DFT results

| Crystal | Case | Theory | Remark | Zn 1s XPS binding energy shift (initial-state approximation) referenced to the mean of all Zn sites in the defect-free film [eV] | Initial-state contribution to the Zn 1s binding energy shift, referenced to the same atom with no defect present [eV] |
|---|---|---|---|---|---|
| melt-quenched amorphous InGaZnO4 (quench rate 270 K/ps) | Zn atom (bonded to 5 O; 2.72 Å from the defect) at interstitial H (charge -1; as a hydroxyl; nearest metals Zn at 2.5 Å, In at 2.5 Å, In at 2.7 Å, Zn at 2.7 Å and Zn at 2.8 Å) | DFT-r2SCAN | not checked against measurements; a learned potential made the glass; the structure isn't a minimum in HSE06; it may ionize in a larger cell; metals trap two of the electrons, and in HSE06 such forms are almost never as stable as charge +1; includes a lasting rearrangement of the glass; without the cell's charged background, about 0.2 eV higher per unit of positive charge; with the core hole its sign may differ | -0.09 | 0.28 |